formula & space group & functional & result & experiment \\
\hline
NaFe(BF4)F2 & P2/c, #13 & r2SCAN meta-GGA & theoretical direct gap E_g^dir 1.34 eV & - \\
Co2AlO4 & Imma & r²SCAN+U & cell volume per atom 9 Å^3/atom & - \\
hcp Ge & P63/mmc & GGA-PBE & calculated density 6.23 g/cm3; decomposition energy (negative if stable) 328 meV per atom; energy of cohesion 3.40 eV atom⁻¹; Fermi-level density of states 0.45 per eV per atom & Ge (Fd-3m): density = 5.36 g/cm³ (298 K), cohesive energy = 377 kJ/mol (atomisation enthalpy) \\
Mn2SbI & P-6m2, #187 & r²SCAN+rVV10 & largest local moment 4.27 Bohr magnetons; J_s 0.00 T; ferromagnetic stabilization energy relative to the lowest competing magnetic order -140.3 meV per magnetic atom & - \\